First-principles data

Task: estimate the r²SCAN+rVV10 result for LaAcF6 [Pmma].
Answer: shear modulus μ 32 GPa and Young's modulus 89 GPa

Task: estimate the r²SCAN+rVV10 result for Li2PrZnSb2 [P3m1].
Answer: D_calc 5.83 g/cm3 and N(EF) 0.342 per eV per atom

Q: What does GGA-PBE give for Cs2PtHg [Cmcm, orthorhombic]?
A: The D_calc is 7.00 g/cm3, the cohesive energy Ec is 1.91 eV atom⁻¹ and the N(EF) is 0.22 per eV per atom.

Q: What does r²SCAN+rVV10 give for Tl2MgZrSe4 [I-42m, tetragonal]?
A: The total magnetic moment per atom is 0.00 Bohr magnetons per atom.

Q: What does r²SCAN+rVV10 give for samarium triiodide [R-3, rhombohedral]?
A: The atomic volume is 44.2 Å³/atom.

Q: What does HSE give for vaterite-type yttrium borate [C2/c, monoclinic]?
A: The total magnetic moment per atom is 0.00 Bohr magnetons per atom.

Task: estimate the r²SCAN with spin-orbit coupling result for Nb2Co2GaSb [R3m].
Answer: bandgap computed using r2SCAN with SOC 1.03 eV

Task: estimate the r²SCAN+rVV10 result for PbTeS3 [Pnma].
Answer: total magnetic moment per atom 0.00 Bohr magnetons per atom

Task: estimate the r²SCAN+rVV10 result for Ba2Mn3As3F [R-3m, rhombohedral].
Answer: total magnetic moment per atom 0.00 Bohr magnetons per atom

Q: What does r²SCAN+U give for NiVO(PO4) [C2/c, monoclinic]?
A: The maximum local magnetic moment is 1.72 μB, the magnetisation μ0M is 0.53 T and the energy gain of the FM state over the most stable alternative spin configuration is 7 meV per magnetic atom.

Q: What does r²SCAN give for Ga4O5 [Pmm2, orthorhombic]?
A: The total magnetic moment per atom is 0.00 Bohr magnetons per atom.

Q: What does a fit to the RPA's screening (on r²SCAN's bands) give for chalcopyrite LGSe?
A: The inverse range of the dielectric screening is 1.16 Å⁻¹.

Task: estimate the HSE result for Mo3B2Se9 [P-62m, hexagonal].
Answer: calculated minimum direct band gap 1.16 eV

Q: What does GGA-PBE give for KNa5O3 [P21/m, monoclinic]?
A: The calculated energy band gap is 1.75 eV.

Q: What does r²SCAN give for ThUC2 [I41/amd, tetragonal]?
A: The maximum local magnetic moment is 1.00 μB, the magnetisation μ0M is 0.00 T, the abs(P(EF)) is 0.0 % and the energy gain of the FM state over the most stable alternative spin configuration is -11 meV per magnetic atom.

Task: estimate the GGA-PBE result for La3Pd4Zn4 [Immm, orthorhombic].
Answer: D_calc 7.96 g/cm3, energy relative to competing phases -9 meV atom⁻¹, cohesive energy Ec 3.60 eV atom⁻¹ and N(EF) 0.52 per eV per atom